Calculated properties

pristine platinum (111) substrate, surface Pt atom (bonded to 9 Pt, and to Br of the adsorbate; level with the adsorbate-free surface's top heavy atom; one of 3 alike) beside reacted HBr (split into Br (on Pt) and H (on Pt)), coverage 0.94 per nm²; PBEsol ΔSCF on r²SCAN+rVV10 geometries (remark: other products may be lower); core-level Pt 4f7/2 binding energy (from the Fermi level, calibrated to one measured line) 70.96 eV; core-level Pt 4f7/2 binding-energy shift (relative to the substrate's own line) -0.11 eV